Simulation summary

Pd5Se8 (I-4m2), neutral Pd vacancy (6-fold site), 26-atom cell; LAK; density of states within about 0.4 eV of the Fermi level: 0.435 states/eV per atom
CsCl-type VRu, vanadium-site Mg (Mg_V), sublattice concentration 1/16; r²SCAN; substitution energy: -0.68 eV
hexagonal Pd1 Zn5 (P6̄2m), (101̄0) slab, thickness t = 8.2 Å; HSE; density of states within about 0.2 eV of the Fermi level: 0.199 states/eV per atom
rhombohedral Br6 Tl2 Zr1 (R3̄); r²SCAN+rVV10; mean electron effective mass: 1.54 electron masses
tetragonal As2 Hf1 Mn4 (P4₂/mnm), (100) slab, thickness t = 6.9 Å; PBEsol+DMFT; largest lasting moment of a d shell in the paramagnet: 3.572 μB; largest instantaneous moment of a d shell: 3.727 μB
hexagonal Al3 Mg3 Zn1 (P6₃/m), (0001) slab, thickness t = 11.7 Å; GGA-PBEsol; density of states within about 0.2 eV of the Fermi level: 0.379 states/eV per atom
tetragonal In2 Mg1 Sr2 (P4/mbm); GGA-PBEsol; elastic constant C33: 49.55 GPa; elastic constant C44: 22.30 GPa; Poisson's ratio (Hill average): 0.251; longitudinal speed of sound in a polycrystal: 3.566 km/s; transverse speed of sound in a polycrystal: 2.055 km/s; elastic Debye temperature: 213.6 K
trigonal S2 Se2 Ta1 W1 (P3m1), neutral S-on-Se antisite (S_Se) (next to 3 W), supercell size: 24 atoms; rev-vdW-DF2; density of states within about 0.4 eV of the Fermi level: 0.366 states/eV per atom
Sc3Pt2 (P-3m1); r²SCAN+rVV10; calculated band gap: 0.00 eV
monoclinic Cl1 Na1 O2 (C2/c); r²SCAN+rVV10; volume: 14.2 Å³ per atom
monoclinic Cr5 S8 (C2/m), neutral Cr vacancy defect (v_Cr) (site 3 of 3), 26-atom cell, Cr-rich growth conditions; GGA-PBEsol (remark: not the ground state); formation energy: 2.45 eV
tetragonal Hf3 O8 Zr1 (I4̄2m), Zr-site Bi (Bi_Zr), sublattice concentration 1/5; GGA-PBEsol; net spin moment of the cell: 1 μB; largest spin moment on one atom: 0.145 μB
monoclinic S3 Sn2 Tl2 (C2/c), neutral Sn vacancy defect (v_Sn), 28-atom host supercell, chemical potentials taken from the elemental phases; DFT-LDA (remark: doubtful: it includes the strain energy of another functional's geometry); formation energy: 1.49 eV
tetragonal Cr4 In1 Ni1 Se8 (I4̄m2), Se-site I (I_Se) (next to 3 Cr and 1 Ni), sublattice concentration 1/16; OFR2 (remark: doubtful); density of states within about 0.4 eV of the Fermi level: 0.343 states/eV per atom; spin polarisation near the Fermi level: 74.13 %; net spin moment of the cell: 22.89 μB; largest spin moment on one atom: 3.071 μB
tetragonal Ge2 O8 Sc1 Ta1 (I4̄m2), O-site Cl (Cl_O) (site 1 of 2), sublattice concentration 1/32; GGA-PBEsol; substitution energy: 4.15 eV
orthorhombic B1 Fe2 Ni1 (Pnma), (100) slab, thickness t = 7.9 Å; TASK; net magnetic moment: 1.44 μB per atom
monoclinic Nb1 Ni1 Si2 Zr1 (C2/m), (001) slab, thickness t = 8.2 Å; r²SCAN-L; work function: 3.36 eV
rhombohedral Cu3 Ir2 (R3̄m), (101̄1) slab, thickness t = 9.2 Å; DFT-LDA; work function: 5.07 eV
tetragonal Ga2 Sc1 Zn2 (I4/mmm), (100) slab, thickness t = 5.9 Å; MACE-MPA-0 (machine-learned potential); surface energy: 1.12 J/m²
orthorhombic Al1 P3 Si1 (Pnma), (001) slab, thickness t = 6.1 Å; GGA-PBEsol; electron affinity: 4.04 eV
trigonal Al2 O1 Ti6 (P3̄m1); sX-LDA; calculated band gap: 0.00 eV
tetragonal Ge1 S2 (P4₂/nmc), Ge-site Bi (Bi_Ge), sublattice concentration 1/8; PBEsol+D3 (remark: doubtful); net spin moment of the cell: 0.227 μB; largest spin moment on one atom: 0.027 μB
rhombohedral In1 Se2 Y1 (R3m), neutral Y vacancy defect (v_Y), 28-atom host supercell, chemical potentials taken from the elemental phases; GGA-PBEsol; formation energy: 4.33 eV
monoclinic O7 Sr2 V2 (C2/m), (110) slab, thickness t = 17.6 Å; LDA+U; ionization potential: 6.21 eV
orthorhombic Ag3 Si1 Te4 (Pmn2₁), (110) slab, thickness t = 11.3 Å; r²SCAN; density of states within about 0.2 eV of the Fermi level: 0.573 states/eV per atom
monoclinic Li8 O16 Se3 Te1 (P2), neutral Li vacancy defect (v_Li) (site 5 of 5), supercell size: 28 atoms; mTASK (remark: doubtful: the cell, or its vacuum, may be too small for this result); largest spin moment on one atom: 0.472 μB
trigonal Mo1 Te4 V1 (P3̄m1); r²SCAN+rVV10; calculated gap between filled and empty levels: 0.089 eV
Co2Ni8Zn (C2/m), (100) surface, 18.2 Å film; HSE (remark: doubtful: the run may have ended in a false, metastable or unconverged electronic or spin state); work function: 4.20 eV
monoclinic Al1 As3 B1 Ga1 (Cm), (010) slab, thickness t = 7.5 Å; r²SCAN; surface energy: 0.74 J/m²
Ti2TaSi6 (C222), (001) surface, 13.1 Å film; optB86b-vdW (remark: doubtful: it includes the strain energy of another functional's geometry); surface energy: 2.25 J/m²
tetragonal Ir1 Ni2 (I4/mmm), (001) slab, thickness t = 20.6 Å; GGA-PBEsol; work function: 4.96 eV
Cd2ZnSeTe2 (Cmc21); PET-MAD-S 1.6+D3(BJ) (machine-learned potential); volume: 30.0 Å³ per atom